{"compound": "Y₉Sb₇O₂₄", "space_group": "#146", "method": "r²SCAN", "net magnetic moment μ [Bohr magnetons per atom]": 0.00}
{"compound": "ZnAlN", "space_group": "#194", "method": "r²SCAN", "net magnetic moment μ [Bohr magnetons per atom]": 0.00}
{"compound": "YInW₂N₆", "space_group": "#11", "method": "r²SCAN+rVV10", "net magnetic moment μ [Bohr magnetons per atom]": 0.00}
{"compound": "Cs₂MoO₃(O₂)", "space_group": "#1", "method": "r²SCAN", "net magnetic moment μ [Bohr magnetons per atom]": 0.00}